Simulation summary

r2SCAN predicts that tetragonal Ba1 Ga2 Mg1 Zn1 (space group I-4m2, No. 119) has a formation energy of -0.38 eV per atom. MACE-MPA-0 (machine-learned potential) gives a neutral Si-site vacancy (site 1 of 2) in tetragonal Np1 Si3 (space group P4/mmm, No. 123) (Si-rich case, periodic cell with 32 atoms) a formation energy of 1.09 eV. r2SCAN+SOC predicts that the (0001) facet of rhombohedral As8 Ir1 Pd3 (space group R-3, No. 148) (t_film = 10.4 Å) (remark: doubtful: it includes the strain energy of another functional's geometry) has a surface energy of 1.32 J/m². r2SCAN predicts that a H-for-O substitution (site 1 of 4) in orthorhombic Hf1 O8 Ti1 W2 (space group Cmm2, No. 35) (H doping level: 12.5%) has a density of states within about 0.4 eV of the Fermi level of 0.367 states/eV per atom. r2SCAN gives the (11-20) facet of rhombohedral Cd1 Hg3 Te5 Zn1 (space group R3m, No. 160) (t_film = 4.5 Å) a surface energy of 0.15 J/m². HSE06 predicts that the (010) facet of orthorhombic Ge1 Nb5 (space group Cmmm, No. 65) (t_film = 6.8 Å) (remark: doubtful: it includes the strain energy of another functional's geometry) has a surface energy of 2.83 J/m². MACE-MPA-0 (machine-learned potential) predicts that a neutral O-site vacancy (site 2 of 5) in orthorhombic Cd1 O8 Zn7 (space group Pmm2, No. 25) (pure-element reservoirs, 32-atom supercell) has a formation energy of 4.30 eV. PBEsol predicts that trigonal N1 Ti6 (space group P-31m, No. 162) has a volume of 14.9 Å³ per atom. PBEsol predicts that the (001) facet of orthorhombic Ca1 In2 Pd1 (space group Cmcm, No. 63) (t_film = 3.9 Å) has a density of states within about 0.2 eV of the Fermi level of 1.163 states/eV per atom. AM05 gives Hf3Rh4In (space group R-3m) a density of states within about 0.4 eV of the Fermi level of 0.710 states/eV per atom. PET-OMat-S (machine-learned potential) predicts that the (101) facet of tetragonal Ge2 Ti2 W1 (space group P4/mbm, No. 127) (t_film = 12.3 Å) has a surface energy of 1.97 J/m². r2SCAN gives Li substituting for Ni in ScMnNi4 (space group F-43m) (1 in 16) a density of states within about 0.4 eV of the Fermi level of 0.713 states/eV per atom, a spin polarisation near the Fermi level of -47.49 %, a net spin moment of the cell of 21.38 μB and a largest spin moment on one atom of 4.112 μB.